First-principles data

r2SCAN+rVV10 run on YPtNi (space group #189) finished: mean density of states in a window of roughly ±0.2 eV centred on E_F = 0.532 states/eV per atom
HSE12s run on Zr2BN (space group #63) finished: computed bandgap energy = 0.0 eV
BEEF-vdW run on TiMnRhCo (space group #216), (1 1 0) slab, 6.3 Å film finished: mean density of states in a window of roughly ±0.2 eV centred on E_F = 0.774 states/eV per atom, spin polarisation in the vicinity of the Fermi level = -8.74 %, maximum site-projected spin moment = 3.707 μB
HSE run on CaMgF4 (space group #15), (0 1 0) slab, 10.8 Å film finished: VBM depth below vacuum = 10.8 eV
r2SCAN+rVV10 run on PdTe2 (space group #164), Fe dopant on a Pd site (Fe_Pd), 1 in 9 finished: substitutional energy = 1.1 eV
HISS run on Cs2ThI6 (space group P-3m1) finished: computed bandgap energy = 4.3 eV
GGA-PBEsol run on Hg3S2F2 (space group #199), O dopant on a F site (O_F), 25% O finished: computed largest E_g near the Fermi energy = 0.748 eV, computed energy separation between the highest filled and lowest empty states = 0.000 eV
GGA-PBEsol run on Ce2Pd2Cd (space group #127), (1 0 0) slab, 3.8 Å film finished: WF = 2.8 eV
SOGGA run on HfGeTe (space group P4/nmm) finished: mean density of states in a window of roughly ±0.2 eV centred on E_F = 0.211 states/eV per atom
r²SCAN run on Sr2CuO3 (space group #71), Bi dopant on a Sr site (Bi_Sr), 1 in 10 finished: substitutional energy = 4.5 eV
N12 run on TaRuCu2 (space group #139), (1 0 0) slab, 5.4 Å film (remark: doubtful: it includes the strain energy of another functional's geometry) finished: surface energy γ = 2.8 J m-2
r²SCAN run on MoMnInC (space group P-3m1) finished: mean density of states in a window of roughly ±0.4 eV centred on E_F = 0.437 states/eV per atom, spin polarisation in the vicinity of the Fermi level = -16.39 %, maximum site-projected spin moment = 2.569 μB